* α-quartz SiO2 (space group P3_221, trigonal), hydrogen–hydrogen defect pair (H_{i}–H_{i}), charge -1, spin 1/2, about C2 symmetry, nucleus: O with 2 Si at 1.61 Å, 3.07 Å from the atom with the most spin, mean of 2 alike: DFT-HSE06 (remark: this charge is never the stable one) principal ¹⁷O hyperfine value (smallest in size) -0.62 MHz, principal ¹⁷O hyperfine value (middle in size) -0.64 MHz, principal ¹⁷O hyperfine value (largest in size) -2.49 MHz, core-polarization part of the isotropic ¹⁷O hyperfine coupling 0.32 MHz
* monoclinic HfO2 (space group P21/c), In on Hf's site next to a vacancy of O, charge -2, spin 1/2, on the O site with 3 Hf at a mean 2.08 Å, about C1 symmetry, nucleus: O with 4 Hf at 2.13 to 2.26 Å, 2.2 Å from the atom with the most spin: DFT-HSE06 principal ¹⁷O hyperfine value (smallest in size) 3.06 MHz, principal ¹⁷O hyperfine value (middle in size) 4.80 MHz, principal ¹⁷O hyperfine value (largest in size) -14.5 MHz, core-polarization part of the isotropic ¹⁷O hyperfine coupling 3.45 MHz
* InGaZnO4 (space group P2/m), Mg on Zn's site next to Zn on Ga's site, Ga and Zn ordered in rows, charge 0, spin 1/2, about C1 symmetry, nucleus: O with 3 Zn at 1.98 to 1.99 Å and 1 Ga at 2.00 Å, 2.63 Å from the atom with the most spin: DFT-HSE06 principal ¹⁷O hyperfine value (smallest in size) 4.23 MHz, principal ¹⁷O hyperfine value (middle in size) 4.26 MHz, principal ¹⁷O hyperfine value (largest in size) -35.4 MHz, core-polarization part of the isotropic ¹⁷O hyperfine coupling 11.2 MHz
* β-Ga2O3 (space group C2/m, monoclinic), tungsten-for-gallium substitution, charge +2, spin 1/2, on the Ga site with 6 O at a mean 2.00 Å, about Cs symmetry, nucleus: O with 1 W at 1.91 Å and 2 Ga at 1.93 Å, 1.91 Å from the atom with the most spin: DFT-HSE06 principal ¹⁷O hyperfine value (smallest in size) 0.03 MHz, principal ¹⁷O hyperfine value (middle in size) 2.33 MHz, principal ¹⁷O hyperfine value (largest in size) 6.31 MHz, core-polarization part of the isotropic ¹⁷O hyperfine coupling -2.40 MHz
* α-Al2O3 (space group R-3c), Si on Al's site next to interstitial H, charge +1, spin 1/2, about C1 symmetry, nucleus: O with 4 Al at 1.85 to 2.00 Å and 1 H at 2.03 Å, 2.03 Å from the atom with the most spin: DFT-HSE06 (remark: this charge is never the stable one) principal ¹⁷O hyperfine value (smallest in size) -31.0 MHz, principal ¹⁷O hyperfine value (middle in size) -31.1 MHz, principal ¹⁷O hyperfine value (largest in size) -60.9 MHz, core-polarization part of the isotropic ¹⁷O hyperfine coupling 7.40 MHz
* ordered Hf0.5Zr0.5O2 (space group Pc, monoclinic), lanthanum-for-zirconium substitution, polar orthorhombic phase, Hf and Zr in alternate (001) planes, charge +2, spin 3/2, about C1 symmetry, nucleus: O with 1 O at 2.09 Å, 2 Zr at 2.20 to 2.27 Å and 2 Hf at 2.21 to 2.32 Å, 6.37 Å from the atom with the most spin: DFT-HSE06 (remark: a lower, rearranged state exists; the ground state is unsure; the defect's images may have set the spin's place) principal ¹⁷O hyperfine value (smallest in size) -1.82 MHz, principal ¹⁷O hyperfine value (middle in size) -1.98 MHz, principal ¹⁷O hyperfine value (largest in size) -66.4 MHz, core-polarization part of the isotropic ¹⁷O hyperfine coupling 18.4 MHz
* zincite (ZnO), tin–vacancy defect pair (Sn_{Zn}–V_{Zn}), charge +1, spin 1/2, about C1 symmetry, nucleus: O with 4 Zn at 1.95 to 1.99 Å, 3.02 Å from the atom with the most spin: DFT-HSE06 principal ¹⁷O hyperfine value (smallest in size) 1.69 MHz, principal ¹⁷O hyperfine value (middle in size) 1.76 MHz, principal ¹⁷O hyperfine value (largest in size) -16.0 MHz, core-polarization part of the isotropic ¹⁷O hyperfine coupling 4.93 MHz
* bixbyite In2O3 (space group Ia-3), interstitial N, charge +1, spin 1, about C1 symmetry, nucleus: O with 1 N at 1.25 Å and 2 In at 2.19 to 2.36 Å, part of the defect, 1.25 Å from the atom with the most spin: DFT-HSE06 principal ¹⁷O hyperfine value (smallest in size) 29.1 MHz, principal ¹⁷O hyperfine value (middle in size) -50.7 MHz, principal ¹⁷O hyperfine value (largest in size) -64.8 MHz, core-polarization part of the isotropic ¹⁷O hyperfine coupling 47.0 MHz
* hafnon (HfSiO4), silicon vacancy, charge 0, spin 1, about C1 symmetry, nucleus: O with 2 Hf at 1.97 Å, 2.38 Å from the atom with the most spin: DFT-HSE06 (remark: a lower, rearranged state exists; the state is in doubt) principal ¹⁷O hyperfine value (smallest in size) -3.86 MHz, principal ¹⁷O hyperfine value (middle in size) -4.74 MHz, principal ¹⁷O hyperfine value (largest in size) -18.9 MHz, core-polarization part of the isotropic ¹⁷O hyperfine coupling 4.08 MHz